DFT results

Formula; Case; Method; Remark; IR intensity per cell with the field normal to the surface [km/mol]
(101)-oriented alpha-cristobalite SiO2 with 4.9 Q3 Si-OH surface sites per nm²; "band of the O-H stretch of weakly hydrogen-bonded OH bonded to Si (the lower in wavenumber of 2 such; 2 modes per cell) at the reacting site before the step O-SiMe3* + Sn(NMe2)4 → O-Sn(NMe2)3* + SiMe3(NMe2) (earlier: SiMe3(NMe2) binds at O-H and loses NMe2 as HNMe2), slab model with a cell area of 1.6 nm²"; PBEsol; not checked against measurements; 26